compound & symmetry & theory & energy of formation [eV per atom] & measured \\
\hline
Nb$_4$AlC$_3$ & P6$_3$/mmc, hexagonal & PBE0 & -0.72 & - \\
LuCd$_4$O(BO$_3$)$_3$ & Cm, monoclinic & DFT-PBEsol & -2.05 & - \\
C40 tantalum disilicide & - & PBE+D3 & -0.60 & formation enthalpy = -28 kcal/mol (298 K) \\
caesium iodate & R3m, rhombohedral & DFT (LDA) & -1.23 & CsIO3 (phase not stated): formation enthalpy = -526.3 kJ/mol (298 K) \\